{"compound": "HfSTe", "space_group": "C2/m, No. 12", "system": "2D form, 1-layer slab", "method": "PBE+D3(BJ)", "WF [eV]": 4.9}
{"compound": "hexagonal ReB₂", "system": "W(Re), sublattice concentration 1/8", "method": "DFT (LDA)", "near-Fermi-level density of states (DOS, window half-width ≈ 0.4 eV) [states/eV per atom]": 0.226}
{"compound": "VNbS₄", "space_group": "Cmmm, No. 65", "system": "(010) surface plane, 12.4 Å thick film", "method": "DFT (PBEsol)", "surface energy γ [J m-2]": 0.4}
{"compound": "TaGeSi", "space_group": "P3₂12, No. 153", "system": "(0001) surface plane, 8.9 Å thick film", "method": "PET-MAD-S 1.6 (machine-learned potential)", "surface energy γ [J m-2]": 2.0}